DFT results

We ran HSE06 on r2SCAN geometries on an O atom (bonded to 1 In and 3 Ga; 3.16 Å from the defect) at an O vacancy (charge 0; the missing O was bonded to 2 In, 1 Ga and 1 Zn; nearest metals In at 1.8 Å, Zn at 1.9 Å, Ga at 2.2 Å, In at 2.7 Å and Zn at 3.2 Å) in amorphous form of InGaZnO$_4$ (remark: such values missed their lab check; a learned potential made the glass) and found that its ¹⁷O quadrupole coupling constant (C_Q) is -2.99 MHz.